DFT results

* Ti4V2C3N3 in P3m1, neutral C-on-N antisite (site 3 of 3), 48-atom cell: r2SCAN density of states within about 0.4 eV of the Fermi level 0.417 states/eV per atom
* intermetallic BaSrZnAl in R3m, V_Sr⁰, 28-atom cell, from the pure elements: PBEsol formation energy 1.91 eV
* Fe2PdNi in I4/mmm: HSE06 density of states within about 0.2 eV of the Fermi level 0.369 states/eV per atom, spin polarisation near the Fermi level -45.91 %, largest spin moment on one atom 3.285 μB
* GaAl2AsSb2 in I-4m2: PBEsol computed band gap 0.38 eV
* intermetallic MnNi₅, film, in (101̄0) orientation,, about 7 Å thick ({11-20} on the underlying hexagonal axes), with Co for the outermost Ni: PBEsol mean distance to the nearest neighbour 2.384 Å, height between the outermost atoms 6.105 Å, distance from a replaced site to the nearest atom of the rest of the film 2.356 Å
* lanthanum iridium rhodium germanide La₂Ir₄RhGe₃ in C222: PBEsol (remark: doubtful: it relaxed to a cell whose proportions differ from the given one's by over 8%) density of states within about 0.4 eV of the Fermi level 0.586 states/eV per atom
* chalcopyrite AlCuSe₂ in I4̄2d, Ti_Cu, 1 in 10: PBEsol (remark: doubtful) substitution energy 1.12 eV
* Ag₂TeS in Pc, Fᵢ⁰, 32-atom cell: PBEsol largest shift of a host atom 1.752 Å
* In2GaAl2As5 in C2, (100) surface, 9.2 Å film: HSE06 computed band gap 1.44 eV
* tungsten molybdenum vanadium selenide WMoVSe₆, v_Se⁰ (next to 1 V and 2 W) in a sheet, 27-atom cell: HSEsol (remark: doubtful: the k-mesh, or the interpolation on it, may be too coarse) ionization energy 5.82 eV
* zinc cadmium telluride ZnCd₃Te₄ in P4̄3m: PBEsol volume 32.3 Å³ per atom
* Pb₄S₃Se in P2₁/m, (010) surface plane, 6.3 Å film: HSE06 computed smallest direct gap 1.585 eV
* intermetallic TiTaCo₂Al₄ in P4mm, Co_Al⁰ (next to 4 Co and 4 Ta), 32-atom cell: PBEsol density of states within about 0.4 eV of the Fermi level 0.758 states/eV per atom, spin polarisation near the Fermi level 0.54 %, net spin moment of the cell 1.559 μB, largest spin moment on one atom 0.781 μB
* AlB₂AsPSb in Cm: HSE06 formation energy -0.01 eV per atom
* Y2PtAl6Ge4 in R-3m, Si substituting for Ge (7-fold site), 1 in 16: r2SCAN lattice constant a 4.176 Å, lattice constant c 51.38 Å, mean distance from the doped site to its 7 nearest neighbours 2.737 Å, change in volume per atom -0.126 %
* intermetallic NbRhPtPd in I4̄m2, Rh_Nb⁰, 32-atom cell: HSE06 density of states within about 0.4 eV of the Fermi level 0.502 states/eV per atom
* intermetallic La₅Ga₂ in Ibam, (110) surface plane, 14.0 Å film: HSE12s density of states within about 0.2 eV of the Fermi level 0.951 states/eV per atom
* CuTiZrS4 in Imma: PBEsol+DMFT largest lasting moment of a d shell in the paramagnet 0.349 μB, largest instantaneous moment of a d shell 1.524 μB
* titanite-type AlCaSiO₄F, Sb_Si, 1 in 4: HSE06 lattice constant a 6.631 Å, lattice constant b 8.570 Å, lattice constant c 7.195 Å, mean distance from the doped site to its 4 nearest neighbours 1.955 Å, change in volume per atom 5.561 %
* AgCu5 in Cmmm: r²SCAN+rVV10 density of states within about 0.4 eV of the Fermi level 0.282 states/eV per atom
* In₄PAs₃ in Pmn2₁, (110) surface plane, 8.3 Å film: r²SCAN+SOC (remark: doubtful: it includes the strain energy of another functional's geometry) surface energy 0.79 J/m²
* L21 GaCo₂Fe, Hf_Ga, 12.5% Hf: optB86b-vdW+SOC density of states within about 0.4 eV of the Fermi level 0.630 states/eV per atom, net spin moment of the cell 40.29 μB, largest spin moment on one atom 2.778 μB, largest orbital moment on one atom, in size 0.058 μB
* Ni2InGa2, (10-10) film, about 11 Å thick (on the ordered crystal's own axes), with Al for the outermost Ga: r2SCAN work function 4.73 eV
* Ti2MnSe4S2 in C2/m: HSE06 density of states within about 0.4 eV of the Fermi level 0.116 states/eV per atom, spin polarisation near the Fermi level 67.48 %, largest spin moment on one atom 3.517 μB